Computed values

Crystal; Case; Theory; Remark; Shortest bond length Al-Al [Å]; Longest bond length Al-Al [Å]; Bond length Al-Sn (to the adsorbate) [Å]
adsorbate-free Al (111) facet; "surface Al atom (bonded to 8 Al, and to Sn of the adsorbate; 0.1 Å above the adsorbate-free surface's top heavy atom; one of 2 alike) beside reacted Sn(NMe2)4 (split into C6H18N3Sn (on Al) and C2H6N (on Al)), coverage 0.91 per nm²"; r2SCAN+rVV10; other products may be lower; 2.77; 2.99; 2.77